Simulation summary

With SevenNet-l3i5 (machine-learned potential), we obtain for a neutral Cs vacancy (8-fold site) in Cs3AgF4 [Immm] (32-atom cell, from the pure elements) a defect formation energy of 3.41 eV. With DFT-PBEsol, we obtain for a neutral Ti vacancy defect (next to 4 Cu and 4 Ru) in Cu₂RuTi₃ [P4/mmm] (supercell size: 24 atoms) a density of states within about 0.4 eV of the Fermi energy of 0.971 states/eV per atom, a DOS spin polarization near E_F of 1.79 % and a max. atomic spin moment m_s of 0.646 μB. Calculations on the (10-10) surface of Nb3CN2 [P-62m] (8.9 Å film) with PET-OMAD-S (machine-learned potential) yield an E_surf of 2.72 J/m^2. Calculations on Be3HgTeS3 [R3m] with DFT-PBEsol yield a B_0 of 73 GPa. Calculations on a (110) film of Ru₂SiW (thickness t ≈ 8 Å (ordered-cell indices), Ni substitution at the outermost Ru sites) with DFT-PBEsol (remark: doubtful) yield a density of states within about 0.2 eV of the Fermi energy of 0.610 states/eV per atom. Calculations on a neutral Ge vacancy defect (site 3 of 4) in C₂Ge₄Si₅Sn [P3m1] (supercell size: 36 atoms) with vdW-DF3-opt1 yield a density of states within about 0.4 eV of the Fermi energy of 0.190 states/eV per atom. With rev-vdW-DF2, we obtain for the (010) face of IrO₄W [Cmmm] (t_film = 13.4 Å) a work function Φ of 5.05 eV. Calculations on the (010) face of CoNiZr₂ [P2₁/m] (t_film = 4.0 Å) with DFT (LDA) yield a density of states within about 0.2 eV of the Fermi energy of 1.094 states/eV per atom. Calculations on YRh2Sn [P63/mmc] with DFT-r2SCAN yield an a-axis length of 4.458 angstrom and a unit cell dimension c of 8.987 angstrom. With DFT-HSE06, we obtain for Ga incorporated on the As sublattice in AsHf₄Ir [P4/mcc] (1 out of 4) an energy of substitution of 1.07 eV. Calculations on InSn [I41/amd] with DFT-PBEsol yield an average Fermi velocity of 12.27 10⁵ m/s. Calculations on the (101) surface of NbSn2 [I4/mcm] (4.3 Å film) with optPBE-vdW yield a density of states within about 0.2 eV of the Fermi energy of 0.735 states/eV per atom. With vdW-DF-C09, we obtain for a neutral Sr vacancy defect in NbO₆ScSr₂ [C2/m] (30-atom cell, chemical potentials of the pure elements) (remark: doubtful: it includes the strain energy of another functional's geometry) a defect formation energy of 9.76 eV. With PET-OMat-S (machine-learned potential), we obtain for the (10-10) surface of La6RhSn2 [P-62m] (22.0 Å film) an E_surf of 0.69 J/m^2. With vdW-DF, we obtain for Bi incorporated on the Ge sublattice in copper germanium selenide [P31m] (1 out of 6) (remark: doubtful: it includes the strain energy of another functional's geometry) an energy of substitution of -0.37 eV. Calculations on Al₄AsPSb₂ [C2] with evGW@r2SCAN yield a calculated E_gap of 1.81 eV.